DFT results

Al$_{2}$In$_{3}$As$_{5}$ [I$\bar{4}$m2, No. 119], substitutional Ge impurity at the In site (site 2 of 2), 1 in every 9 substituted | hybrid DFT (HSE06) | ΔE$_{sub}$: 1.5 eV
Ni$_{3}$PtGeSi$_{3}$ [R3, No. 146], substitutional Sb impurity at the Ge site, 1 in every 4 substituted | SG4 (remark: doubtful: it includes the strain energy of another functional's geometry) | ΔE$_{sub}$: 0.8 eV
Fr$_{3}$TeSe [P3, No. 143], substitutional I impurity at the Se site, 1 in every 6 substituted | hybrid DFT (HSE06) (remark: doubtful: a missing or small moment may come from starting with too little spin, or none) | ΔE$_{sub}$: 0.1 eV
BaZn3P3 [Pm-3n], Cd substituting for Zn, 1 in 12 | PET-OMAD-S (machine-learned potential) | ΔE$_{sub}$: 0.6 eV
CuPd$_{3}$Ba$_{8}$ [R$\bar{3}$m, No. 166], substitutional Pt impurity at the Pd site, 1 in every 6 substituted | hybrid DFT (HSE06) | ΔE$_{sub}$: -0.6 eV
Li$_{2}$O [Fm$\bar{3}$m, No. 225], substitutional Ag impurity at the Li site, 1 in every 32 substituted | WC (remark: doubtful: it includes the strain energy of another functional's geometry) | ΔE$_{sub}$: 4.0 eV
Ta$_{2}$O$_{5}$ [Cmmm, No. 65], substitutional Cr impurity at the Ta site, 1 in every 8 substituted | DFT (r2SCAN) | ΔE$_{sub}$: 5.1 eV
PtNbSi [Pnma, No. 62], substitutional Ir impurity at the Pt site, 1 in every 8 substituted | hybrid DFT (HSE06) (remark: doubtful: it includes the strain energy of another functional's geometry) | ΔE$_{sub}$: -0.2 eV
In$_{3}$Se$_{4}$ [R$\bar{3}$m, No. 166], substitutional Mg impurity at the In site (3-fold site), 1 in every 12 substituted | r2SCAN+rVV10 | ΔE$_{sub}$: -1.3 eV
Na2MgAlF7 weberite, substitutional S impurity at the F site (S_{F}) (next to 1 Al), substitution level 1/28 | DFT (PBEsol) | ΔE$_{sub}$: 6.0 eV
Heusler Co$_{2}$FeGe [Fm$\bar{3}$m, No. 225], substitutional Mo impurity at the Co site, 1 in every 16 substituted | DFT (PBEsol) | ΔE$_{sub}$: 0.8 eV
BaPdSi3 [I4mm], Sn substituting for Si (5-fold site), 1 in 15 | PET-OMat-S (machine-learned potential) | ΔE$_{sub}$: -0.1 eV
SnHgCu$_{2}$Te$_{4}$ [I$\bar{4}$2m, No. 121], substitutional Sc impurity at the Sn site, 1 in every 4 substituted | WC (remark: doubtful: it includes the strain energy of another functional's geometry) | ΔE$_{sub}$: -1.6 eV
Co$_{2}$Ti$_{5}$ [P$\bar{1}$, No. 2], substitutional Ta impurity at the Ti site (12-fold site), 1 in every 20 substituted | PET-OMAD-S (machine-learned potential) | ΔE$_{sub}$: 0.4 eV
Cd$_{2}$GeAs$_{4}$ [Pnma, No. 62], substitutional Li impurity at the As site (4-fold site), 1 in every 16 substituted | optPBE-vdW (remark: doubtful: it includes the strain energy of another functional's geometry) | ΔE$_{sub}$: 0.3 eV
Al$_{4}$PAs$_{3}$ [P3m1, No. 156], substitutional Se impurity at the As site (site 2 of 3), 1 in every 12 substituted | r2SCAN+D4 | ΔE$_{sub}$: 0.8 eV
CeSi$_{2}$ [I4$_{1}$/amd, No. 141], substitutional Al impurity at the Si site, 1 in every 20 substituted | DFT (r2SCAN) | ΔE$_{sub}$: 0.2 eV
CdAs4 [P21/c], Se substituting for As (4-fold site), 1 in 24 | PET-OMat-S (machine-learned potential) | ΔE$_{sub}$: 0.0 eV
Bi$_{3}$AgO$_{4}$Br$_{2}$ [Amm2, No. 38], substitutional Ge impurity at the Bi site (site 2 of 3), 1 in every 9 substituted | PET-OMat-S+D3(BJ) (machine-learned potential) | ΔE$_{sub}$: 0.8 eV
Zn$_{5}$Ba [Cmcm, No. 63], substitutional Au impurity at the Zn site (site 2 of 3), 1 in every 20 substituted | rVV10 (remark: doubtful: it includes the strain energy of another functional's geometry) | ΔE$_{sub}$: -0.5 eV
NiPdScSi$_{3}$ [C2/m, No. 12], substitutional In impurity at the Pd site, 1 in every 8 substituted | hybrid DFT (HSE06) (remark: doubtful: it includes the strain energy of another functional's geometry) | ΔE$_{sub}$: 1.8 eV
Ga$_{2}$FeRu$_{4}$Mn [P4/mmm, No. 123], substitutional Zn impurity at the Ga site (site 1 of 2), 1 in every 8 substituted | r2SCAN+rVV10 | ΔE$_{sub}$: 1.0 eV
Ir$_{3}$TiCa$_{2}$ [P6$_{3}$/mmc, No. 194], substitutional Sc impurity at the Ti site, 1 in every 6 substituted | DFT (PBEsol) | ΔE$_{sub}$: 0.2 eV
GaNb$_{2}$C MAX phase [P6$_{3}$/mmc, No. 194], substitutional As impurity at the Ga site, 1 in every 8 substituted | hybrid DFT (HSE06) (remark: doubtful) | ΔE$_{sub}$: 0.1 eV